Compound  Symmetry  Method  Result
MoPt2  No. 71  r2SCAN  plasma frequency 6.00 eV; rms Fermi velocity ⟨v_F²⟩^(1/2) 5.91 ×10⁵ m/s; figure of merit ρ0λ 8.55 ×10⁻¹⁶ Ω m²; minimum plasma energy ħω_p 4.36 eV; largest intraband plasma frequency 7.92 eV; ρλ product along the best axis 5.18 ×10⁻¹⁶ Ω m²
NiCu  Pnma  r2SCAN  plasma frequency 4.95 eV; rms Fermi velocity ⟨v_F²⟩^(1/2) 2.86 ×10⁵ m/s; figure of merit ρ0λ 9.54 ×10⁻¹⁶ Ω m²; minimum plasma energy ħω_p 4.64 eV; largest intraband plasma frequency 5.23 eV; ρλ product along the best axis 8.11 ×10⁻¹⁶ Ω m²
Sc2RhIrIn4  No. 38  r2SCAN  plasma frequency 4.09 eV; rms Fermi velocity ⟨v_F²⟩^(1/2) 5.13 ×10⁵ m/s; figure of merit ρ0λ 16.0 ×10⁻¹⁶ Ω m²; minimum plasma energy ħω_p 3.98 eV; largest intraband plasma frequency 4.23 eV; ρλ product along the best axis 14.8 ×10⁻¹⁶ Ω m²
Cr3Fe  No. 10  r2SCAN  plasma frequency 1.22 eV; rms Fermi velocity ⟨v_F²⟩^(1/2) 2.51 ×10⁵ m/s; figure of merit ρ0λ 114 ×10⁻¹⁶ Ω m²; minimum plasma energy ħω_p 1.17 eV; largest intraband plasma frequency 1.27 eV; ρλ product along the best axis 93.3 ×10⁻¹⁶ Ω m²
Sc4Ir2CuZn  No. 166  r2SCAN  plasma frequency 4.87 eV; rms Fermi velocity ⟨v_F²⟩^(1/2) 5.06 ×10⁵ m/s; figure of merit ρ0λ 11.0 ×10⁻¹⁶ Ω m²; minimum plasma energy ħω_p 4.86 eV; largest intraband plasma frequency 4.88 eV; ρλ product along the best axis 10.9 ×10⁻¹⁶ Ω m²
W4SiB  No. 124  r2SCAN  plasma frequency 5.20 eV; rms Fermi velocity ⟨v_F²⟩^(1/2) 5.31 ×10⁵ m/s; figure of merit ρ0λ 10.3 ×10⁻¹⁶ Ω m²; minimum plasma energy ħω_p 4.24 eV; largest intraband plasma frequency 6.71 eV; ρλ product along the best axis 6.17 ×10⁻¹⁶ Ω m²
YHfRh2  P4/mmm  r2SCAN  plasma frequency 5.64 eV; rms Fermi velocity ⟨v_F²⟩^(1/2) 5.93 ×10⁵ m/s; figure of merit ρ0λ 9.71 ×10⁻¹⁶ Ω m²; minimum plasma energy ħω_p 4.52 eV; largest intraband plasma frequency 6.12 eV; ρλ product along the best axis 8.40 ×10⁻¹⁶ Ω m²
TiNbVMo  No. 216  r2SCAN  plasma frequency 4.37 eV; rms Fermi velocity ⟨v_F²⟩^(1/2) 3.69 ×10⁵ m/s; figure of merit ρ0λ 10.5 ×10⁻¹⁶ Ω m²
Hf3Pt12Cu  P4/mmm  r2SCAN  plasma frequency 3.32 eV; rms Fermi velocity ⟨v_F²⟩^(1/2) 3.54 ×10⁵ m/s; figure of merit ρ0λ 18.1 ×10⁻¹⁶ Ω m²; minimum plasma energy ħω_p 1.92 eV; largest intraband plasma frequency 3.83 eV; ρλ product along the best axis 13.5 ×10⁻¹⁶ Ω m²
ScZrCu4Ga2  No. 187  r2SCAN  plasma frequency 4.06 eV; rms Fermi velocity ⟨v_F²⟩^(1/2) 5.25 ×10⁵ m/s; figure of merit ρ0λ 16.5 ×10⁻¹⁶ Ω m²; minimum plasma energy ħω_p 3.05 eV; largest intraband plasma frequency 4.47 eV; ρλ product along the best axis 14.1 ×10⁻¹⁶ Ω m²
Ti6CuC4  No. 63  r2SCAN  plasma frequency 2.48 eV; rms Fermi velocity ⟨v_F²⟩^(1/2) 2.71 ×10⁵ m/s; figure of merit ρ0λ 23.3 ×10⁻¹⁶ Ω m²; minimum plasma energy ħω_p 1.72 eV; largest intraband plasma frequency 3.18 eV; ρλ product along the best axis 15.0 ×10⁻¹⁶ Ω m²
Hf5Rh6In  No. 71  r2SCAN  plasma frequency 3.47 eV; rms Fermi velocity ⟨v_F²⟩^(1/2) 3.67 ×10⁵ m/s; figure of merit ρ0λ 16.2 ×10⁻¹⁶ Ω m²; minimum plasma energy ħω_p 2.48 eV; largest intraband plasma frequency 4.39 eV; ρλ product along the best axis 11.0 ×10⁻¹⁶ Ω m²
Cu7Zn4Ga  P-1  r2SCAN  plasma frequency 7.55 eV; rms Fermi velocity ⟨v_F²⟩^(1/2) 10.1 ×10⁵ m/s; figure of merit ρ0λ 9.23 ×10⁻¹⁶ Ω m²; minimum plasma energy ħω_p 6.95 eV; largest intraband plasma frequency 8.16 eV; ρλ product along the best axis 8.26 ×10⁻¹⁶ Ω m²
La3Pd2Sn4  No. 12  r2SCAN  plasma frequency 2.45 eV; rms Fermi velocity ⟨v_F²⟩^(1/2) 3.46 ×10⁵ m/s; figure of merit ρ0λ 30.3 ×10⁻¹⁶ Ω m²; minimum plasma energy ħω_p 2.12 eV; largest intraband plasma frequency 2.94 eV; ρλ product along the best axis 21.7 ×10⁻¹⁶ Ω m²
PtGaSi  No. 216  r2SCAN  plasma frequency 7.39 eV; rms Fermi velocity ⟨v_F²⟩^(1/2) 10.2 ×10⁵ m/s; figure of merit ρ0λ 9.80 ×10⁻¹⁶ Ω m²
ZrCo6Ga5  Cmmm  r2SCAN  plasma frequency 3.65 eV; rms Fermi velocity ⟨v_F²⟩^(1/2) 4.64 ×10⁵ m/s; figure of merit ρ0λ 17.8 ×10⁻¹⁶ Ω m²; minimum plasma energy ħω_p 2.00 eV; largest intraband plasma frequency 4.46 eV; ρλ product along the best axis 12.1 ×10⁻¹⁶ Ω m²
SrZnIn3  No. 107  r2SCAN  plasma frequency 4.76 eV; rms Fermi velocity ⟨v_F²⟩^(1/2) 9.71 ×10⁵ m/s; figure of merit ρ0λ 22.5 ×10⁻¹⁶ Ω m²; minimum plasma energy ħω_p 2.80 eV; largest intraband plasma frequency 5.48 eV; ρλ product along the best axis 17.6 ×10⁻¹⁶ Ω m²
MnGaAm3S7  No. 173  r2SCAN  plasma frequency 0.34 eV; rms Fermi velocity ⟨v_F²⟩^(1/2) 0.51 ×10⁵ m/s; figure of merit ρ0λ 249 ×10⁻¹⁶ Ω m²; minimum plasma energy ħω_p 0.32 eV; largest intraband plasma frequency 0.37 eV; ρλ product along the best axis 210 ×10⁻¹⁶ Ω m²
Mg2Zn3Ga3  No. 47  r2SCAN  plasma frequency 9.45 eV; rms Fermi velocity ⟨v_F²⟩^(1/2) 13.7 ×10⁵ m/s; figure of merit ρ0λ 7.88 ×10⁻¹⁶ Ω m²; minimum plasma energy ħω_p 9.35 eV; largest intraband plasma frequency 9.58 eV; ρλ product along the best axis 7.70 ×10⁻¹⁶ Ω m²
Sr3SnRuO7  I4mm  r2SCAN  plasma frequency 1.90 eV; rms Fermi velocity ⟨v_F²⟩^(1/2) 3.24 ×10⁵ m/s; figure of merit ρ0λ 49.3 ×10⁻¹⁶ Ω m²; minimum plasma energy ħω_p 0.04 eV; largest intraband plasma frequency 2.32 eV; ρλ product along the best axis 32.9 ×10⁻¹⁶ Ω m²
PrRu3B2  P6/mmm  r2SCAN  plasma frequency 4.42 eV; rms Fermi velocity ⟨v_F²⟩^(1/2) 4.12 ×10⁵ m/s; figure of merit ρ0λ 11.3 ×10⁻¹⁶ Ω m²; minimum plasma energy ħω_p 4.09 eV; largest intraband plasma frequency 5.01 eV; ρλ product along the best axis 9.60 ×10⁻¹⁶ Ω m²
SrRh4P2  No. 136  r2SCAN  plasma frequency 4.16 eV; rms Fermi velocity ⟨v_F²⟩^(1/2) 4.75 ×10⁵ m/s; figure of merit ρ0λ 13.8 ×10⁻¹⁶ Ω m²; minimum plasma energy ħω_p 3.07 eV; largest intraband plasma frequency 5.75 eV; ρλ product along the best axis 7.33 ×10⁻¹⁶ Ω m²
Th6PSe3S2  C2/m  r2SCAN+rVV10  plasma frequency 4.35 eV; rms Fermi velocity ⟨v_F²⟩^(1/2) 5.56 ×10⁵ m/s; figure of merit ρ0λ 15.6 ×10⁻¹⁶ Ω m²; minimum plasma energy ħω_p 3.96 eV; largest intraband plasma frequency 4.61 eV; ρλ product along the best axis 14.1 ×10⁻¹⁶ Ω m²
SrMnRhGe2  No. 119  r2SCAN  plasma frequency 2.23 eV; rms Fermi velocity ⟨v_F²⟩^(1/2) 2.98 ×10⁵ m/s; figure of merit ρ0λ 31.6 ×10⁻¹⁶ Ω m²; minimum plasma energy ħω_p 1.84 eV; largest intraband plasma frequency 2.41 eV; ρλ product along the best axis 26.4 ×10⁻¹⁶ Ω m²